Within MS0, Ag substituting for In (6-fold site) in SrIn5 in F-43m (1 in 20) (remark: doubtful) is found to have a D(E) averaged from about 0.4 eV below to about 0.4 eV above EF of 0.462 states/eV per atom.
cubic In8Ir3Cu in Pm-3m, No. 221 was studied in r²SCAN+D3(BJ)-ATM+SOC, where its D(E) averaged from about 0.4 eV below to about 0.4 eV above EF equals 0.451 states/eV per atom and its energy of mixing ΔE_mix (reference states: IrIn2 and CuIn2, both in space group Fm-3m) equals -2.575 meV/atom.